DFT results

* bimolecular gas-phase exchange ReF$_6$ + TiCl$_4$ → ReClF$_5$ + TiCl$_3$F: ωB97X-D3(BJ) internuclear separation of the reacting Re–F bond in the first reactant 1.82 angstrom, Mayer bond order of the reacting Re-F bond in the first reactant 1.07, net charge on the Re atom in reactant 1 by Hirshfeld partitioning 0.92 e, length of the reacting Ti–Cl bond in the second reactant 2.16 angstrom, BO_Mayer(Ti–Cl) of the reacting bond in reactant 2 1.20, net atomic charge of Ti in the second reactant from Hirshfeld analysis 0.42 e